Formula & Symmetry & System & Functional & Remark & Fermi contact term of the ¹¹⁹Sn hyperfine interaction [MHz] & Axial component b of the tin-119 hyperfine tensor (A∥ = A_iso + 2b) [MHz] \\
\hline
rutile SnO2 & P42/mnm & Ir on Sn's site, charge +1, spin 1, about D2h symmetry, nucleus: Sn with 6 O at 2.06 to 2.12 Å, 3.73 Å from the atom with the most spin, mean of 4 alike & DD-PBE0 on HSE06 geometries & the isotropic part lacks core polarization & 14.0 & 0.39 \\